| crystal | symmetry | system | theory | result |
|---|---|---|---|---|
| EuCo₂Al₉ | P6/mmm, No. 191 | - | PBE+U | formation energy -0.41 eV/atom |
| In₂AlP₂As | P3m1, No. 156 | at 2 GPa | MACE-MPA-0 (machine-learned potential) | volume 24.8 Å³/atom |